Simulation summary

Within B2GP-PLYP-D3(BJ)//ωB97X-D3(BJ), the gas-phase electron-impact dissociative ionization e + AsCl2Br → AsClBr⁺ + Cl + 2e (remark: not checked against measurements) is found to have a thermochemical reaction threshold ΔE(0 K) of 11.55 eV.
the RuCl⁻ + CO channel of dissociative attachment to RuCl(CO) in the gas phase was studied in ωB97M-V//ωB97X-D3(BJ) (remark: not checked against measurements; a ground state's spin is unsure), where its thermochemical reaction threshold ΔE(0 K) equals 0.30 eV.